Computed values

According to ωB97M-V//r²SCAN+rVV10 with a CCSD(T) cluster correction, the reaction phenol → OPh* + H* (by O-H scission, opening one of the surface's Si-O bonds) on methylated amorphous SiO2 (a model of SiOCH), with 2.8 Si-CH3 and 1.4 OH per nm² (1.45 nm² cell) (remark: r2SCAN+rVV10 missed its lab check on barriers; one patch of a glass that a learned potential made; the slab may have a lower form) has a transition-state energy (relative to the separated reactants) of 0.39 eV.
At the detailed balance with unit sticking on rev-vdW-DF2 level, HCl(ads) on CoSi(100) with Co/Si termination (remark: this method missed its lab check on binding energies) shows a log10 of the desorption rate constant in s⁻¹ (200 °C) of 10.0, a log10 of the desorption rate constant in s⁻¹ (300 °C) of 10.7 and a log10 of the desorption rate constant in s⁻¹ (400 °C) of 11.2.
According to LAK on r²SCAN geometries, an O atom (bonded to 1 In, 1 Ga and 2 Zn; 3.67 Å from the defect) at an O vacancy (charge +2; the missing O was bonded to 1 Ga and 3 Zn; nearest metals Zn at 2.2 Å, Zn at 2.4 Å, Ga at 2.4 Å, Zn at 2.6 Å and Ga at 3.1 Å) in In-Ga-Zn oxide (amorphous, 1:1:4 metal atomic ratio) (remark: such values missed their lab check; a learned potential made the glass) has a quadrupole coupling C_Q of ¹⁷O of -3.95 MHz.
At the r²SCAN+rVV10 level, an isolated slab with 6 metal-atom layers built from bulk ferroelectric Pca21 HfO2 in the (010) orientation (polar axis: c, adsorbate: O as peroxide, atoms added per face per cell: 1, cell area: 26 Å²) (remark: the same calculation in HSE06 missed its lab check; the k-mesh can miss a band edge) shows an ionisation energy (from the bulk band edge, mean of both faces) of 7.82 eV.